Simulation summary

a-SiO2 surface, OH coverage 4.1 nm⁻², reaction O-H* + SiH2I2 → O-SiH2I* + HI (first ligand exchange), A = 1.45 nm² per surface cell; transition-state theory on RPBE//r2SCAN+rVV10 (remark: r2SCAN+rVV10 missed its lab check on barriers; one patch of a glass that a learned potential made); log10 of the rate of crossing the barrier in s⁻¹ (from the gas at 1 Torr, per free site, 100 °C) -14.2; log10 of the rate of crossing the barrier in s⁻¹ (from the gas at 1 Torr, per free site, 200 °C) -11.3; log10 of the rate of crossing the barrier in s⁻¹ (from the gas at 1 Torr, per free site, 300 °C) -9.3; log10 of the rate of crossing the barrier in s⁻¹ (from the gas at 1 Torr, per free site, 400 °C) -8.0